DFT results

monoclinic HfO₂, Sc_{Hf}–Sc_{Hf} center, charge -1, spin 1/2, about C1 symmetry, nucleus: Sc with 7 O at 2.06 to 2.26 Å, part of the defect, 2.14 Å from the atom with the most spin by PBEsol on HSE06 geometries (remark: transition-metal guests' couplings missed their lab check; this charge is never the stable one) => isotropic ⁴⁵Sc hyperfine coupling constant A_iso -9.94 MHz, ⁴⁵Sc dipolar hyperfine coupling constant T (A∥ = a_iso + 2T) 0.28 MHz
ordered Hf₀.₅Zr₀.₅O₂ (#7), Sc_{Hf}, polar orthorhombic phase, Hf and Zr in alternate (001) planes, charge +1, spin 1, about C1 symmetry, nucleus: Sc with 7 O at 2.08 to 2.25 Å, part of the defect, 2.15 Å from the atom with the most spin by DD-PBE0 on HSE06 geometries (remark: transition-metal guests' couplings missed their lab check; a lower, rearranged state exists) => isotropic ⁴⁵Sc hyperfine coupling constant A_iso -11.6 MHz, ⁴⁵Sc dipolar hyperfine coupling constant T (A∥ = a_iso + 2T) 0.41 MHz